Simulation summary

1. diamond cubic Si (space group Fd-3m), interstitial Be, charge +1, spin 1/2, about D3d symmetry, nucleus: Si with 4 Si at 2.35 to 2.36 Å, 5.25 Å from the atom with the most spin, mean of 6 alike: DD-PBE0 on HSE06 geometries (remark: the isotropic part lacks core polarization) isotropic part of the ²⁹Si hyperfine tensor -9.52 MHz, b(²⁹Si) (A∥ = a + 2b) -0.33 MHz
2. 4H-carborundum (space group P6_3mc, hexagonal), defect pair of interstitial O and Si on the C site, 4H polytype, charge +1, spin 1/2, on the quasi-cubic site of C, about C1 symmetry, nucleus: Si with 1 O at 1.65 Å and 3 C at 1.85 to 1.86 Å, 2.79 Å from the atom with the most spin: HSE (remark: this charge is never the stable one; the isotropic part lacks core polarization) isotropic part of the ²⁹Si hyperfine tensor -47.1 MHz, b(²⁹Si) (A∥ = a + 2b) -5.51 MHz